crystal; symmetry; case; functional; remark; result
adsorbate-free W(110) surface; -; ordered monolayer of the phosphonic acid C12H11O3P (R-PO(OH)2 → RPO3H* + ½ H2, R = biphenyl-4-yl), 4.72 molecules per square nanometre, with 2 in the computational cell; r²SCAN+rVV10 on rev-vdW-DF2 geometries; not checked against measurements; "reaction energy per molecule relative to the uncoated surface and gas-phase molecules (negative = favorable) -3.86 eV; WF of the uncoated surface 5.01 eV"
Si₂ON₂; Cmc2₁; aluminum interstitial; r²SCAN; "the spin is unsure; a lower state may be missing"; "no. of unpaired electrons for defect charge +3 0.0; no. of unpaired electrons for defect charge +2 1; no. of unpaired electrons for defect charge +1 0.0; no. of unpaired electrons for defect charge -2 1; no. of unpaired electrons for defect charge -3 0.0; Al site-projected magnetic moment inside the PAW augmentation sphere, defect charge +2 0.28 μB"
twofold-coordinated O with a dangling bond (bonded to two Hf) near the a-HfO₂/monolayer-WSe₂ interface; -; at a depth of 1.5 Å in amorphous HfO₂ from interface 1; r²SCAN+rVV10; "one site in one model; shallow levels aren't counted; a metastable neutral radical may be missing"; stable charge state across the band gap of monolayer WSe₂ -1 e
dehydrated amorphous SiO₂ with strained, exposed Si sites and 1.4 free OH/nm²; -; "O atom (in C5H7O2; bonded to C, and to Si of the surface; O-C 1.30 Å, O-surface Si 1.74 Å) of reacted acetylacetone (enol) (split into C5H7O2 (on Si) and H (on O)), areal coverage of 0.69 per square nanometer"; r²SCAN+rVV10; "one small patch, and a learned potential made the glass; the surface is metastable, as it has a lower form; other products may be lower"; Δz above the uppermost heavy atom of the adsorbate-free surface 0.4 angstrom
trigonal PtBi₂; P31m; geometry optimized at the r²SCAN level; r²SCAN + Boltzmann transport with a constant mean free path; "this method missed its lab check; without dispersion, so weakly bound layers or chains may lie too far apart"; "ordinary R_H (B ∥ a, B → 0, 295 K) 7.46 ×10⁻¹⁰ m³/C; normal Hall coefficient at 295 K in a weak magnetic field parallel to c (negative for n-type conduction) 9.29 ×10⁻¹⁰ m³/C; orientation-averaged normal Hall coefficient at 295 K (low field, negative for n-type conduction) 8.07 ×10⁻¹⁰ m³/C"
Al_Hf in the Mo(110)/m-HfO₂(010)/Mo(110) stack; -; distance to the outermost electrode plane 2.9 Å, interface 1, neighbours: 1 Mo, 5 O, sheet density 9.4×10¹³ cm⁻²; r²SCAN; "one site in one model; includes another atom's leaving its site; not checked against measurements"; E_f at the electrode Fermi level, relative to fcc Al and hcp Hf 1.39 eV
a single Pt adatom at a close-packed step of Mo(110); -; -; transition-state theory on PBEsol with r²SCAN+rVV10's prefactor; the same calculation in r2SCAN+rVV10 missed its lab check on barriers; "single-path rate of adatom descent at the step via the hopping mechanism at 25 °C 0.078 s⁻¹; single-path rate of adatom descent at the step via the hopping mechanism at 100 °C 35 s⁻¹; single-path rate of adatom descent at the step via the hopping mechanism at 250 °C 36000 s⁻¹; single-path rate of adatom descent at the step via the hopping mechanism at 400 °C 1.7e+06 s⁻¹"
Si(100)-(2×1), with one H on each dimer atom; -; "reaction Ru(tmm)(CO)3 → Ru(tmm)(CO)2* + CO (Ru(tmm)(CO)3 = tricarbonyl(trimethylenemethane)ruthenium) at a full inhibitor layer of butylphosphonic acid (bound by BuPO3H2 + H* → PC4H10O3* + H2; 5.1 per nm²), less one molecule per cell,, 1.18 nm² cell"; rev-vdW-DF2//r²SCAN+rVV10; "not checked against measurements; from a constrained structure, not a true saddle"; "TS energy relative to separated reactants 5.75 eV; activation barrier from the adsorbed state 6.25 eV; TS energy on the inhibited surface relative to that on the uninhibited surface, each at its best site 4.45 eV"
HfCl₄; P2/c; -; r²SCAN+rVV10//rev-vdW-DF2; "not checked against measurements; has imaginary modes"; "harmonic-phonon reaction free energy for formation from solid Hf and Cl₂ gas (200 °C, 1 bar) -1.855 eV per atom; harmonic-phonon reaction free energy for formation from solid Hf and Cl₂ gas (300 °C, 1 bar) -1.795 eV per atom; harmonic-phonon reaction free energy for formation from solid Hf and Cl₂ gas (400 °C, 1 bar) -1.735 eV per atom"
anti-post-perovskite V₃PN; -; -; r²SCAN; not checked against measurements; "ρλ along the a axis at constant λ 9.88 ×10⁻¹⁶ Ω m²; (ρ₀λ)_b, constant mean free path 17.4 ×10⁻¹⁶ Ω m²; (ρ₀λ)_c, constant mean free path 9.85 ×10⁻¹⁶ Ω m²; orientation-averaged ρ₀λ figure of merit in the constant-mean-free-path approximation 11.5 ×10⁻¹⁶ Ω m²"
product complex of the gas-phase reaction Si(CH3)3(NHSi(CH3)3) + Si(OH)3(Si(OH)3) → Si(CH3)3(Si(OH)3) + Si(CH3)3(NHSi(OH)3); -; "singlet; second reactant: a molecular model of an oxygen vacancy, which is an Si-Si bond; surface modeled: silica"; PW6B95-D3(BJ)//ωB97X-D3(BJ); not checked against measurements; ΔH_298 with respect to the isolated reactants -69.5 kJ/mol
gas-phase reaction BBr3 + H2O → BBr2(OH) + HBr; -; -; ωB97M(2)//PBE0-D3(BJ); -; reaction enthalpy at 298 K -66.4 kJ/mol
gaseous AuMe(NH3); -; name: ammine(methyl)gold; ωB97M-V//ωB97X-D3(BJ); not checked against measurements; "vertical ionization energy 8.34 eV; adiabatic ionisation potential (AIP) 8.23 eV"
beta-Ga₂O₃; -; chromium dopant on a gallium site, charge +2, spin 1/2, on the Ga site with 4 O at a mean 1.84 Å, about Cs symmetry, nucleus: O with 1 Cr at 1.69 Å and 1 Ga at 2.14 Å, 1.69 Å from the atom with the most spin; PBEsol on HSE06 geometries; the sign means little, as η is near 1; electric quadrupole interaction constant eQV_zz/h of O-17 2.07 MHz
Al(Me-amd)(CH3) adsorbed on Ni(111); -; Me-amd: N,N'-dimethylacetamidinate; rev-vdW-DF2; this method missed its lab check; ΔE_f [Al(s), CH₄(g), NH₃(g), H₂(g) reference] 2.00 eV
gas-phase dissociative ionization e⁻ + GeCl2(OiPr) → GeCl(OiPr)⁺ + Cl + 2 e⁻; -; -; PBE0-D3(BJ)//ωB97X-D3(BJ); not checked against measurements; 0 K thermochemical threshold energy 11.19 eV
a-InGaZnO₄; -; "O atom (neighbours Zn at 1.96 Å (which has 4 O), Ga at 2.07 Å (5 O), In at 2.28 Å (6 O), In at 2.31 Å (5 O); 2.84 Å from the defect) at an O vacancy holding two H (charge +1; as one H on metal and a hydroxyl; the missing O was bonded to 1 In and 2 Ga; nearest metals Ga at 2.0 Å, Ga at 2.2 Å, In at 2.3 Å, Zn at 2.9 Å and Zn at 3.0 Å)"; r²SCAN; "a learned potential made the glass; it may ionize in a larger cell; this form is never the stable one in HSE06"; "s-like net spin within the atom's PAW radius 0.007 electrons; α minus β p-electron population in the atom's PAW sphere 0.036 electrons"
amorphous mixed oxide of indium, gallium and zinc in the atomic proportions 3:1:2; -; "H atom (of a hydroxyl; nearest O at 0.975 and 2.16 Å; its O has Zn at 1.94 Å (which has 4 O), Zn at 2.11 Å (4 O), In at 2.30 Å (6 O)) at interstitial H (charge +1; as a hydroxyl; nearest metals Zn at 2.3 Å, Zn at 2.5 Å, Zn at 2.5 Å, In at 2.6 Å and In at 2.7 Å)"; r²SCAN; "such values missed their lab check, which had only other elements; a learned potential made the glass"; "²H quadrupolar coupling constant (C_Q) 0.265 MHz; electric-field-gradient (EFG) asymmetry η 0.01"
polar orthorhombic (Pca21) HfO2 with Y on 6.25% of the cation sites, Ce on 3.12% of the cation sites and compensating vacancies on 1.56% of the O sites; -; stress-free, one quasi-random Hf29Y2CeO63 cell, uniform polarization reversal with the polar and spacer layers swapping roles; GGA-PBEsol; not checked against measurements; "energy of the switched state referenced to the as-built state, dopants staying on the same sites 20.6 meV per formula unit; spontaneous polarization P_s (half the switched charge along c) 46.9 μC/cm2"
gas-phase dissociative ionization e⁻ + TiCpH → TiCp + H⁺ + 2 e⁻; -; -; PBE0-D3(BJ)//ωB97X-D3(BJ); "not checked against measurements; a ground state's spin is unsure"; 0 K thermochemical threshold energy 16.67 eV
clean TiN(100) surface; -; "reaction Ru(tmm)(CO)3 → Ru(tmm)(CO)2* + CO* (Ru(tmm)(CO)3 = tricarbonyl(trimethylenemethane)ruthenium) at a full inhibitor layer of pyridine (bound by pyridine → C5H4N* + ½ H2; 4.5 per nm²), in-plane cell area 1.78 nm²"; rev-vdW-DF2//r²SCAN+rVV10; not checked against measurements; energy change of reaction from isolated reactants to adsorbed products 1.11 eV
amorphous HfO₂ surface with an OH density of 6.7 nm⁻²; -; reaction HfCp2Cl2 → Hf(C5H5)2Cl* + Cl* (HfCp2Cl2 = dichlorobis(cyclopentadienyl)hafnium), in-plane cell area 1.19 nm²; ωB97M-V//r²SCAN+rVV10; "r2SCAN+rVV10 missed its lab check on barriers; a lower path may exist; one patch of a glass that a learned potential made"; "activation barrier from the adsorbed state 0.60 eV; TS energy relative to separated reactants -0.91 eV"
H-transfer step from adsorbed H₂O₂ to the Cu(111) surface, H₂O₂* → OOH* + H*; -; -; rev-vdW-DF2; not checked against measurements; Δ_rE for separately adsorbed species -0.10 eV
the aqueous conversion of [Ba(C2O4)(H2O)8] (tricapped trigonal prismatic, singlet, ligand bound by 1 carboxyl O) to [Ba(C2O4)(H2O)5] (capped trigonal prismatic, singlet, ligand bound by 2 carboxyl O); -; "balanced by liquid water; ligand, in any protonation state: oxalate"; r²SCAN-D4/SMD//B3LYP-D4 with no outer waters; not checked against measurements; Gibbs energy change under standard-state conditions at 25 °C -5.8 kJ/mol